formula	symmetry	theory	calculated density [g/cm3]	average nearest-neighbour interatomic distance [Å]	cell parameter a [Å]	c-axis lattice parameter [Å]	⟨d_NN⟩ (P site, 4-fold coordination) [Å]
In2GaAlP4	R3m	r²SCAN	4.067	2.425	4.014	39.52	2.464